WC gives the (110) surface plane of antifluorite Mg2Sn (11.9 Å film) (remark: doubtful) a density of states within about 0.2 eV of the Fermi level of 0.051 states/eV per atom. PET-OMAD-S (machine-learned potential) predicts that Sr3Ca4 (No. 8) has a volume of 45 Å³/atom. EAM (force field) gives the (110) surface plane of Fe2CoAu (No. 47) (8.7 Å film) a surface energy of 1.4 J/m2. GGA-PBE gives the (100) surface plane of Na5SrCaP3 (No. 119) (5.0 Å film) a mean distance to the nearest neighbour of 2.842 Å, a distance between the film's outermost nuclei of 8.067 Å and a shortest distance between two atoms of 2.757 Å. SevenNet-0 (machine-learned potential) gives a neutral missing Te atom (next to 3 Ge) in ScGe2SbTe5 (No. 156) (36-atom cell, from the pure elements) (remark: doubtful: it includes the strain energy of another functional's geometry) a formation energy of 1.5 eV. SevenNet-l3i5+D3(BJ) (machine-learned potential) gives GeSiN2O (Cm) a formation energy of -1.1 eV/atom. GGA-PBE gives HfTiZr3N5 (Imm2) a density of states within about 0.4 eV of the Fermi level of 0.351 states/eV per atom. GGA-PBE predicts that GaAl5Sb3As3 (No. 6) has a hole mass (harmonic mean over directions) of 0.170 m_e.